## B4 In1 N3 P2 [Imm2]
PBEsol results
calculated smallest direct gap: 0.892 eV

## Pd1 Ru1 Si1 [F-43m]
r2SCAN results
density: 8.789 g/cm³
mean distance to the nearest neighbour: 2.436 Å
lattice constant a: 5.626 Å
mean distance from the Ru site to its 4 nearest neighbours: 2.436 Å

## Mg1 O2 V1 [C2/m], uniaxial strain ∥ [100]: +2%, transverse dimensions constant
PBEsol+U results
largest spin moment on one atom: 2.631 μB

## As1 Ga3 P1 Sb1 [Cm]
r²SCAN+rVV10 results
calculated smallest direct gap: 0.762 eV

## Ag1 K1 Po1 [P4/nmm]
HSE06 results
volume: 33.2 Å³ per atom

## Nb1 Si1 Ta2 [Ama2], -1% (010) biaxial strain
r²SCAN+rVV10 results
density of states within about 0.2 eV of the Fermi level: 1.040 states/eV per atom
energy relative to the unstrained cell: 3.427 meV/atom
mean in-plane stress, positive in tension: -3.330 GPa

## LaAuSi [Pmmm]
r²SCAN+D3(BJ) results
density of states within about 0.2 eV of the Fermi level: 0.425 states/eV per atom

## Al2 Br1 Cl1 S2 [Cm]
rVV10 results
remark: without LO-TO splitting
top optical phonon: 532 cm⁻¹

## Al2 Ru5 [R-3m], in the Fe5Al2 lattice
SevenNet-0 (machine-learned potential) results
lowest optical phonon at the zone centre (negative if imaginary): 116.7 cm⁻¹

## Al2 Ga3 In3 N8 [P3m1]
PBEsol results
volume: 12.6 Å³ per atom

## lanthanum hafnium oxide [C2/m]
r2SCAN results
mean electronic relative permittivity: 3.495
long-wavelength refractive index (mean over directions): 1.869

## C1 Ge3 Pb4 [P-4m2], +1.5% (001) biaxial strain
MACE-MPA-0 (machine-learned potential) results
volume: 28.4 Å³ per atom

## Al1 Ba2 Ga1 Sn2 Zn4 [Amm2]
PET-OMat-S (machine-learned potential) results
bulk modulus: 44 GPa

## Al3 Ga1 P3 Sb1 [Cm], -2% uniaxial deformation along [010]
GFN1-xTB (tight binding) results
volume: 22.2 Å³ per atom

## Si2 Ta1 Zr1 [P2_1/m]
PBEsol results
remark: without LO-TO splitting
top optical phonon: 432 cm⁻¹

## Pd1 Ru3 Y4 [P4/mmm]
HSE06 results
remark: without LO-TO splitting
top optical phonon: 225 cm⁻¹

## In2Ga2PAs3 [P3m1], +3.6% uniaxial strain along [0001], other dimensions held
PBEsol results
energy relative to the unstrained cell: 12.81 meV/atom
uniaxial stress, positive in tension: 4.475 GPa

## beta-hafnium molybdate [C2/c], -2% (001) biaxial strain
r²SCAN+rVV10 results
calculated band gap: 3.28 eV

## Cd2 Mg1 O3 [Cc]
MACE-MPA-0 (machine-learned potential) results
volume: 15.2 Å³ per atom

## CMo2 [P-3m1]
N12-SX results
calculated band gap: 0.00 eV
observed: CMo2 (phase not stated): band gap = 0 eV (a metal, no gap)

## stannite-type silver zinc tin sulfide, -1% (110) biaxial strain
PBEsol results
lowest optical phonon at the zone centre (negative if imaginary): 41.76 cm⁻¹

## Au2 Pd1 Zn1 [P4/mmm]
SOGGA results
energy of formation: -0.20 eV per atom

## Sc2InAlN4 [P3m1]
r2SCAN results
lattice constant a: 3.431 Å
lattice constant c: 10.71 Å
density: 4.376 g/cm³
mean distance to the nearest neighbour: 2.026 Å

## Fe5 Ni1 [P4/mmm], uniaxial strain ∥ [001]: +3%, transverse dimensions constant
SCAN+rVV10 results
remark: not the ground state
net moment: 2.43 μB per atom

## Ag2 Br5 Cl1 Hf1 [Cm]
r²SCAN+D3(BJ) results
energy of formation: -1.29 eV per atom

## Al3 As2 In1 N2 [P3m1], +1.2% [1-100]/[11-20] shear strain
HSE06 results
density of states within about 0.2 eV of the Fermi level: 0.035 states/eV per atom
energy relative to the unstrained cell: 0.286 meV/atom
shear stress: 0.456 GPa

## LaAu2AgZn2 [P-3m1]
WC results
density of states within about 0.2 eV of the Fermi level: 0.503 states/eV per atom

## Cu1 In1 Sc1 [P6_3/mmc]
WC results
density of states within about 0.2 eV of the Fermi level: 0.777 states/eV per atom

## ordered Sc0.25Al0.75N [Amm2], -1.6% uniaxial deformation along [010]
SOGGA results
energy relative to the unstrained cell: 1.979 meV/atom
uniaxial stress, positive in tension: -3.472 GPa

## B1 Cu1 Hg2 S4 [I-4], -0.75% uniaxial deformation along [100]
PET-OMat-S (machine-learned potential) results
volume: 19.6 Å³ per atom

## Ag3 Ca2 La1 [P4/mmm]
PBEsol results
lowest optical phonon at the zone centre (negative if imaginary): 54.59 cm⁻¹

## Ag1 Br3 [R-3m]
HSE06 results
volume: 32.8 Å³ per atom